Calculated properties

an O vacancy near the interface of orthorhombic HfO2(100) on amorphous Al2O3, 0.1 Å into the orthorhombic HfO2 from interface 2, at a site bonded to 1 Al + 2 Hf by TASK (remark: one site in one model; shallow levels aren't counted; includes a wider rearrangement of the stack) → stable charge state (EF at VBM of orthorhombic HfO2) 2 e, thermodynamically stable charge state at EF = E_CBM of orthorhombic HfO2 -2 e
interstitial O near the interface of orthorhombic HfO2(100) on amorphous SiO2, 4.8 Å into the amorphous SiO2 from interface 1, bonded to 2 Si at charge 0, bonded to 2 Si at charge -2 by TASK (remark: one site in one model; shallow levels aren't counted; the defect moves or rebonds away from this site; its depth differs with its charge) → stable charge state (EF at VBM of orthorhombic HfO2) 0.00 e, thermodynamically stable charge state at EF = E_CBM of orthorhombic HfO2 -2 e